Compound & Space group & Case & Theory & Remark & EA [eV] \\
\hline
NiV2O6 & Amm2 & (010) surface, 10.7 Å film & DFT-r2SCAN & - & 6.4 \\
tetragonal Pb2OF2 & P42/nmc, #137 & (100) surface, d_slab = 8.2 Å & DFT-PBEsol & - & 2.9 \\
magnesium vanadium iodide MgVI4 & - & atomically thin sheet & DFT-PBEsol & - & 3.4 \\
monoclinic TiSn3S3Se5 & Pm, #6 & atomically thin sheet, 1L nanosheet & HSE06+D3 & doubtful & 5.7 \\
orthorhombic K3NbSe2Te2 & Fmm2, #42 & (110) surface, d_slab = 12.1 Å & DFT-r2SCAN & - & 3.7 \\
hexagonal potassium zinc phosphide KZnP & P-6m2, #187 & (11-20) surface, d_slab = 8.1 Å & r²SCAN+rVV10 & - & 2.2 \\
trigonal indium manganese vanadium fluoride InMnVF6 & P312, #149 & (11-20) surface, d_slab = 8.2 Å & PBEsol+U & - & 3.7 \\
tetragonal barium lead chloride BaPbCl4 & P4/mmm, #123 & (101) surface, d_slab = 8.2 Å & DFT-r2SCAN & - & 3.3 \\